## tetragonal Nb4O5 (niobium oxide) [No. 137]
DFT (r2SCAN) results
average linear coefficient of thermal expansion (CTE) at 100 K: 1.7 ppm/K
average linear coefficient of thermal expansion (CTE) at 200 K: 4.2 ppm/K
average linear coefficient of thermal expansion (CTE) at 300 K: 5.5 ppm/K
average linear coefficient of thermal expansion (CTE) at 400 K: 6.2 ppm/K
average linear coefficient of thermal expansion (CTE) at 500 K: 6.5 ppm/K
average linear coefficient of thermal expansion (CTE) at 700 K: 6.9 ppm/K

## hexagonal intermetallic BaAgBi [No. 194]
r2SCAN+rVV10 results
average linear coefficient of thermal expansion (CTE) at 1000 K: 14.8 ppm/K